{"compound": "Ta₂Ru₃C₂N₃", "space_group": "P3m1", "method": "r²SCAN", "ΔEf [eV/atom]": 0.0}
{"compound": "In₂Ga₂AlP₅", "space_group": "I4̄m2", "method": "GGA-PBEsol", "ΔEf [eV/atom]": -0.3}
{"compound": "AsScSeTe₂", "space_group": "R3̄m", "method": "DFT-LDA", "remark": "doubtful: it includes the strain energy of another functional's geometry", "ΔEf [eV/atom]": -0.7}
{"compound": "InGaPBi", "space_group": "P222₁", "method": "PET-OMAD-S (machine-learned potential)", "ΔEf [eV/atom]": 0.0}
{"compound": "Si2N2O", "space_group": "Cmc21", "method": "MS1", "ΔEf [eV/atom]": -1.7, "measured": "formation enthalpy = -925 kJ/mol, or -1.917 eV/atom (sinoite, 298.15 K)"}
{"compound": "HfTiSe₄", "space_group": "P2/m", "method": "HSE06+D3(BJ)", "ΔEf [eV/atom]": -1.4}
{"compound": "CdMg₃ZnSTe₄", "space_group": "Cm", "method": "MACE-MPA-0 (machine-learned potential)", "ΔEf [eV/atom]": -0.8}
{"compound": "Na₂CdTe₂", "space_group": "P3m1", "method": "PET-OMAD-S (machine-learned potential)", "ΔEf [eV/atom]": -0.7}
{"compound": "Sb₄Al₃PAs₆", "space_group": "R3m", "method": "GGA-PBEsol", "remark": "doubtful: it relaxed to a cell whose proportions differ from the given one's by over 8%", "ΔEf [eV/atom]": 0.0}
{"compound": "TaNbC", "space_group": "P31m", "method": "r²SCAN", "ΔEf [eV/atom]": -0.6}
{"compound": "MgAgS₂O₆", "space_group": "C2/m", "method": "rMS-RPBEl", "ΔEf [eV/atom]": -1.2}
{"compound": "HgGaI₄", "space_group": "P1̄", "method": "vdW-DF3-opt1", "ΔEf [eV/atom]": -0.7}